| Crystal | Space group | Case | Method | Remark | Calculated gap between filled and empty levels [eV] |
|---|---|---|---|---|---|
| antiperovskite SnSr3O | - | P replacing O (P_{O}), 1 out of 7 | DFT-PBEsol | - | 0.000 |
| orthorhombic UBaSi2O8 | Cmcm | neutral Si self-interstitial (Si_{i}), 24-atom supercell | DFT-HSE06 | - | 0.909 |
| LuScO2 | R-3m | S substituting for O, 6.25% S | DFT-HSE06 | doubtful: the k-points may have missed a band edge, or a crossing of bands | 0.026 |
| orthorhombic Sn2Ge5Si | Pmm2 | Sb replacing Si (Sb_{Si}), 1 out of 4 | vdW-DF2 | - | 0.000 |